First-principles data

compound & symmetry & case & method & result \\
\hline
BiNbZr & Fmmm & - & DFT (PBEsol) & electronic density of states near the Fermi level (within about 0.4 eV) 0.581 states/eV per atom; polycrystalline shear modulus in the Voigt-Reuss-Hill approximation 25.38 GPa; VRH Young's modulus 71.00 GPa; ν$_{H}$ 0.399; longitudinal sound velocity v$_{l}$ (polycrystalline) 3.891 km s⁻¹; v$_{t}$ (polycrystal) 1.595 km s⁻¹ \\
beta-ditantalum nitride & - & $\mathrm{Ag_{Ta}}$, 1 of 18 replaced & DFT (r2SCAN) & electronic density of states near the Fermi level (within about 0.4 eV) 0.330 states/eV per atom \\
V$_{6}$NbTa$_{3}$Si$_{6}$ & Amm2 & $\mathrm{W_{Ta}}$ (next to 5 Si, 2 Ta and 8 V), 1 of 6 replaced & HSE12s & electronic density of states near the Fermi level (within about 0.4 eV) 0.432 states/eV per atom \\
Sn$_{4}$CoPd & P4/mmm & - & DFT (PBEsol) & electronic density of states near the Fermi level (within about 0.4 eV) 0.402 states/eV per atom \\
AlAg$_{2}$Ca$_{5}$ & Fmmm & - & vdW-DF-cx & electronic density of states near the Fermi level (within about 0.4 eV) 0.686 states/eV per atom \\
Sn$_{4}$CdTe$_{5}$ & I4/mmm & - & HSE03 & electronic density of states near the Fermi level (within about 0.4 eV) 0.087 states/eV per atom \\
Ga$_{2}$TaSr$_{3}$O$_{9}$ & P$\bar{3}$m1 & neutral $\mathrm{V_{Ga}}$, simulation box of 30 atoms & r2SCAN+SOC & electronic density of states near the Fermi level (within about 0.4 eV) 0.719 states/eV per atom \\
Ba2Mg17 & R-3m & - & r2SCAN-L & electronic density of states near the Fermi level (within about 0.4 eV) 0.519 states/eV per atom \\
ZnSn2 & I4/mcm & Ga substituting for Zn, 1 in 8 & optPBE-vdW & electronic density of states near the Fermi level (within about 0.4 eV) 0.459 states/eV per atom \\
SnVTiTaS$_{8}$ & P2/m & - & rev-vdW-DF2 & electronic density of states near the Fermi level (within about 0.4 eV) 0.388 states/eV per atom; spin polarisation in the vicinity of the Fermi level 39.17 %; maximum spin magnetic moment on a single atom 1.338 Bohr magnetons; ΔH$_{mix}$ relative to TaV$_{2}$SnS$_{8}$ (P2/m) and TaTi$_{2}$SnS$_{8}$ (P2/m) 4.669 meV per atom \\
HfNb2C3 & P-3m1 & - & DFT (PBEsol) & electronic density of states near the Fermi level (within about 0.4 eV) 0.308 states/eV per atom \\
In$_{3}$Ru$_{2}$Sc$_{3}$ & P$\bar{6}$2m & $\mathrm{Ga_{In}}$, 1 of 9 replaced & r2SCAN+SOC & electronic density of states near the Fermi level (within about 0.4 eV) 0.654 states/eV per atom \\
Nb$_{2}$ZrN$_{3}$ & R32 & neutral $\mathrm{V_{Zr}}$, simulation box of 48 atoms & HSE12 & electronic density of states near the Fermi level (within about 0.4 eV) 0.227 states/eV per atom \\
Ta$_{3}$TiMg$_{3}$N$_{8}$ & R$\bar{3}$m & - & hybrid DFT (HSE06) & electronic density of states near the Fermi level (within about 0.4 eV) 0.146 states/eV per atom \\
AlTi$_{3}$N$_{2}$ MAX phase & - & - & hybrid DFT (HSE06) & electronic density of states near the Fermi level (within about 0.4 eV) 0.365 states/eV per atom \\
Nb2MoVS8 & Pmm2 & As substituting for S (next to 1 Mo and 2 Nb), 12.5% As & DFT (LDA) & electronic density of states near the Fermi level (within about 0.4 eV) 0.681 states/eV per atom; spin polarisation in the vicinity of the Fermi level -1.86 %; total spin moment m$_{s}$ of the cell 0.750 Bohr magnetons; maximum spin magnetic moment on a single atom 0.532 Bohr magnetons \\